Simulation summary

- ZrRhP (space group Pnma): GGA-PBEsol volume per atom 15.0 Å^3/atom
- ordered Hg0.75Zn0.25Se0.5Te0.5 (space group Pmm2): GGA-PBEsol volume per atom 29.8 Å^3/atom
- LuYO3 (space group Pnma), -1.5% equibiaxial strain in (100): MACE-MPA-0 (machine-learned potential) volume per atom 13.3 Å^3/atom
- CsSbN2 (space group Fd-3m), at 1 GPa: r²SCAN volume per atom 21.8 Å^3/atom
- LuHBrI (space group P-3m1): PET-MAD-S 1.6+D3(BJ) (machine-learned potential) volume per atom 22.7 Å^3/atom
- CuPtW2Mo3Ti (space group Pm): r²SCAN volume per atom 15.2 Å^3/atom
- ordered MgCuP0.5As0.5 (space group P-6m2): LDA volume per atom 15.5 Å^3/atom
- K4NiPdS4 (space group C2/m): MACE-MPA-0+D3(BJ) (machine-learned potential) volume per atom 22.9 Å^3/atom
- YScAl2N4 (space group I-4m2): HSE volume per atom 10.9 Å^3/atom
- Ti2TaSn (space group P42/mmc): r2SCAN+rVV10 volume per atom 17.9 Å^3/atom
- AgRu4Nb3 (space group I4/mmm): PET-OMat-S (machine-learned potential) volume per atom 16.0 Å^3/atom
- Ag2Ba3Sb4 (space group C2/m): PET-MAD-S 1.6 (machine-learned potential) volume per atom 33.4 Å^3/atom